Calculated properties

At the DFT (r2SCAN) level, Y2GaSbO7 in Imma (at 300 K) shows a phonon thermal conductivity of 3.1 W m-1 K-1, a lattice thermal conductivity without isotope scattering of 3.1 W m-1 K-1, a lattice thermal conductivity at a grain size of 100 nm of 2.4 W m-1 K-1, a lattice heat diffusivity of 1.2 mm²/s, a volumetric specific heat at constant volume of 2.64 MJ/(m³ K) and a heat-capacity-weighted anharmonic linewidth (% of frequency) of 4.8.
According to r2SCAN+U, Ta₂VO₆ in C2/m (temperature: 300 K) has a phonon thermal conductivity of 5.3 W m-1 K-1, a lattice thermal conductivity without isotope scattering of 5.3 W m-1 K-1, a lattice thermal conductivity at a grain size of 100 nm of 3.7 W m-1 K-1, a lattice heat diffusivity of 2.1 mm²/s, a volumetric specific heat at constant volume of 2.50 MJ/(m³ K) and a heat-capacity-weighted anharmonic linewidth (% of frequency) of 3.1.